DFT results

1. hexagonal GaP, +1% biaxial strain in the (11-20) plane: DFT-PBEsol (remark: doubtful) ε_s 12.5 [experiment: unstrained GaP (zincblende, F-43m): static permittivity 11.1 (300 K)]
2. Rb4HCl2Br [P2/m]: DFT-PBEsol ε_s 7.8
3. SnCdHgZnS4 [Pm]: DFT-PBEsol ε_s 10.4
4. Ba2ZrTiN4 [P4mm]: DFT-PBEsol (remark: doubtful) ε_s 36.6